{"formula": "4H-silicon carbide", "sg": "P6₃mc", "case": "Os at the Si position (OsSi), 4H, charge +2, S = 1, quasi-cubic Si site, approx. C_3v symmetry", "xc": "PBEsol on HSE06 geometries", "combined contribution of all carbon atoms to the net spin magnetisation [electrons]": 0.62, "combined contribution of all osmium atoms to the net spin magnetisation [electrons]": 0.98, "combined contribution of all silicon atoms to the net spin magnetisation [electrons]": 0.40}